Task: estimate the HSE06 result for the Os interstitial (Osᵢ) in diamond cubic silicon (Fd3̄m, No. 227) (charge 0, spin 1, about Td symmetry, nucleus: Si with 4 Si at 2.36 Å, 6.08 Å from the atom with the most spin, mean of 24 alike) (remark: the isotropic part lacks core polarization).
Answer: Si-29 contact hyperfine constant -1.34 MHz and A_dip(²⁹Si) (A∥ = A_iso + 2A_dip) -0.30 MHz

Task: estimate the transition-state theory on rev-vdW-DF2//r²SCAN+rVV10 (no better than guessing on published processes) result for the initial uptake of MoCl5 after the inhibitor aniline (100 Pa; a layer with a one-molecule gap in each cell wherever it stays) on bare Mo(110) versus amorphous Ta2O5 with 4.7 OH per nm² (precursor at 10 Pa) (remark: this method missed its lab check on sticking probabilities; first steps on ideal surfaces, not a film's selectivity; one patch of a glass that a learned potential made; the slab has a lower form; this approach missed its lab check on selectivity; uptake on Mo(110) may be too high; uptake on Ta2O5 may be too low).
Answer: log10 of the uptake rate ratio of Mo(110) to Ta₂O₅ at 400 °C 5.2 and log10 of the uptake rate ratio of Mo(110) to Ta₂O₅ at 550 °C 5.0

Task: estimate the harmonic transition-state theory on rev-vdW-DF2 result for Mo(NH)Cl₃* dissociation to MoNCl₃* and H* on the Mo/N termination of β-Mo₂N(001) (remark: this method missed its lab check on barriers).
Answer: log10 of the backward rate constant in site⁻¹ s⁻¹ at 300 °C and unit coverages 3.0

Q: What does r²SCAN with semicore states give for a Zn atom (bonded to 4 O at 1.97 to 2.11 Å) in amorphous In-Ga-Zn-O (In:Ga:Zn = 1:3:2) (pristine structure from quench run 4) (remark: such values missed their lab check; a learned potential made the glass; the sign means little, as η is near 1)?
A: The ⁶⁷Zn quadrupolar coupling constant C_Q is 15.9 MHz.

Q: What does DD-PBE0 give for O_i in amorphous Ga₂O₃ (at a site where it relaxes in charge state 0 to a peroxide ion, with O–Ga bonds of 1.97 and 2.01 Å on one O and 1.88 and 2.12 Å on the other) (remark: a learned potential made the glass; not checked against measurements, and a related check on crystals missed; a single hole may be bound too weakly; one site in one model)?
A: The effective electron–electron correlation energy U is -0.99 eV.

Q: What does HSE06 give for a substitutional B impurity at the Si site (B_Si) in sinoite (disilicon dinitride oxide) (charge 0, spin 1/2, about C1 symmetry, nucleus: N with 1 B at 1.56 Å and 2 Si at 1.72 Å, 2.6 Å from the atom with the most spin)?
A: The local p-channel spin population (PAW-sphere projection) is 0.033 electrons.

Q: What does ωB97M-V//ωB97X-D3(BJ) give for electron-impact dissociative attachment of CHF₂Cl gas forming CHF₂ and Cl⁻ (remark: not checked against measurements)?
A: The thermochemical onset at 0 K is 0.12 eV.

Task: estimate the harmonic transition-state theory on optB88-vdW//rev-vdW-DF2 result for the reaction Co(CH3CH(CH3)NCHCHNC(CH3)CH3)(iPr-dad)* → Co(iPr-dad)* + CH3CH(CH3)NCHCHNC(CH3)CH3* on Al/Co-terminated CoAl(110) (iPr-dad: 1,4-diisopropyl-1,4-diazabutadiene) (remark: the same calculation in rev-vdW-DF2 missed its lab check on barriers; the program warned about an electronic state; the barrier may be far too high, as the path may not begin at the reactant's lowest pose).
Answer: lg(k_fwd/s⁻¹) at 200 °C -2.4, lg(k_fwd/s⁻¹) at 300 °C 0.3 and lg(k_fwd/s⁻¹) at 400 °C 2.2